{"formula": "Al4Sb3As", "sg": "P-43m", "case": "Ti-on-Al substitution, chemically ordered alloy", "xc": "DD-RSH-CAM", "distance from the Ti atom to its nearest neighbour, As (charge 0) [Å]": 2.56, "displacement of the Ti atom from the lattice site (charge 0) [Å]": 0.16, "distance from the Ti atom to its nearest neighbour, As (charge -1) [Å]": 2.62, "displacement of the Ti atom from the lattice site (charge -1) [Å]": 0.11}